Calculated properties

formula; space group; case; functional; remark; result
(10-10)-oriented hexagonal Cu2Si surface; P-62m; 9.9 Å slab; r²SCAN; -; surface energy 1.20 J/m²
PtNiF2; R-3m; (11-20) surface, 7.0 Å film; r²SCAN+rVV10; -; "density of states within about 0.2 eV of the Fermi level 0.435 states/eV per atom; spin polarisation near the Fermi level -89.90 %; largest spin moment on one atom 1.732 μB"
(11-20)-oriented rhombohedral BaSrPdGa surface; R3m; 8.9 Å slab; r²SCAN; -; density of states within about 0.2 eV of the Fermi level 0.849 states/eV per atom
Nb3CrAl2C2; P3m1; (11-20) surface, 6.1 Å film; r²SCAN; doubtful; surface energy 2.49 J/m²